DFT results

Task: estimate the DFT (LDA) result for Nb3 V1 [Cmcm] (uniaxially strained by -3% along [001]).
Answer: DOS within ~0.2 eV of EF 1.533 states/eV per atom

Q: What does DFT (LDA) give for Ni7 Si1 [Fm3̄m]?
A: The DOS within ~0.2 eV of EF is 1.414 states/eV per atom, the spin polarization P close to the Fermi level is -49.25 % and the max. atomic spin moment ms is 0.445 Bohr magnetons.

Q: What does r2SCAN+rVV10 give for Ni1 Ru2 W3 [P4/mmm]?
A: The DOS within ~0.2 eV of EF is 0.872 states/eV per atom.

Task: estimate the HSE03 result for MgY2S3 [P-3m1].
Answer: DOS within ~0.2 eV of EF 0.240 states/eV per atom, polycrystalline shear modulus in the Voigt-Reuss-Hill approximation 46.86 GPa, Hill Young's modulus EH 119.3 GPa, second-order elastic constant C11 141.1 GPa, second-order elastic constant C12 49.99 GPa and second-order elastic constant C13 67.40 GPa